Simulation summary

Q: What does HSE06 give for Ag on the Si site (Ag_Si) in 4H-CSi (4H polytype, charge +1, spin 1, on the hexagonal site of Si, about C1 symmetry, nucleus: C with 3 Si at 1.85 to 1.86 Å and 1 Ag at 2.15 Å, with the most spin, mean of 2 alike)?
A: The principal ¹³C hyperfine value (smallest in size) is 0.56 MHz, the principal ¹³C hyperfine value (middle in size) is 3.13 MHz, the principal ¹³C hyperfine value (largest in size) is 63.3 MHz and the core-polarization part of the isotropic ¹³C hyperfine coupling is -24.8 MHz.